La2SbS5 (Pbam) by DFT (r2SCAN) -> absorption cross section per particle volume (C_abs/V) for a small sphere immersed in water, 400 to 700 nm 7.4 μm²/μm³, absorption cross section per particle volume (C_abs/V) for a small sphere immersed in water, 700 to 1350 nm 2.3 μm²/μm³
tetragonal Y4Rh3Ag (P4/mmm) by DFT (r2SCAN) -> absorption cross section per particle volume (C_abs/V) for a small sphere immersed in water, 400 to 700 nm 26 μm²/μm³, absorption cross section per particle volume (C_abs/V) for a small sphere immersed in water, 700 to 1350 nm 6.1 μm²/μm³
tetragonal ScCoAs2 (P4/nmm) by DFT (r2SCAN) -> absorption cross section per particle volume (C_abs/V) for a small sphere immersed in water, 400 to 700 nm 16 μm²/μm³, absorption cross section per particle volume (C_abs/V) for a small sphere immersed in water, 700 to 1350 nm 5.1 μm²/μm³
orthorhombic AuRhSnS3 (Cmcm) by DFT (r2SCAN) -> absorption cross section per particle volume (C_abs/V) for a small sphere immersed in water, 400 to 700 nm 13 μm²/μm³, absorption cross section per particle volume (C_abs/V) for a small sphere immersed in water, 700 to 1350 nm 4.2 μm²/μm³